DFT results

crystal & system & theory & remark & most stable defect charge state with the Fermi energy at the valence-band maximum of GaN [e] & charge state with the lowest formation energy for E$_F$ at the CBM of GaN [e] \\
\hline
an O vacancy with added N near the interface of Al2SiO5 on GaN(0001) & 0.8 Å into the amorphous Al2SiO5 from interface 1, the Ga face, (0001), of GaN against Al2SiO5 & HISS & one site in one model; shallow levels aren't counted & 3 & -1 \\